We ran DFT-PBE on Ti2NbVO8 (C2/m) (external pressure of 1.5 GPa) and found that its lattice constant a is 9.350 Å, its lattice constant b is 5.951 Å, its lattice constant c is 4.677 Å, its density is 4.691 g/cm³, its mean distance to the nearest neighbour is 1.975 Å and its shortest distance from V to its first shell of neighbours is 1.990 Å.
When K2SeBr6 (Fm-3m) is calculated with DFT-r2SCAN, the lattice constant a is 10.49 Å, the density is 3.660 g/cm³, the mean distance to the nearest neighbour is 2.830 Å, the shortest distance from Br to its first shell of neighbours is 2.579 Å and the longest distance from Br to its first shell of neighbours is 2.579 Å. In the lab, it shows a = 10.38 Å (K2PtCl6 type (J1_1)).
When ZrTa3Si4 (Pmm2) (external pressure of 12 GPa) is calculated with DFT (LDA), the lattice constant a is 3.532 Å, the lattice constant b is 7.422 Å, the lattice constant c is 4.504 Å, the density is 10.50 g/cm³, the mean distance to the nearest neighbour is 2.552 Å and the shortest distance from Si to its first shell of neighbours is 2.534 Å.
When cubic perovskite BaZrO3 (external pressure of 6 GPa) is calculated with DFT-PBE, the lattice constant a is 4.179 Å, the density is 6.290 g/cm³, the mean distance to the nearest neighbour is 2.263 Å, the shortest distance from O to its first shell of neighbours is 2.090 Å, the longest distance from O to its first shell of neighbours is 2.090 Å and the change in volume is -3.618 %. When BaZrO3 (Pm-3m) at ambient pressure is measured, the density is 6.26 g/cm³ (pycnometry). When BaZrO3 (cubic perovskite, Pm-3m) at ambient pressure is measured, a = 4.199 Å.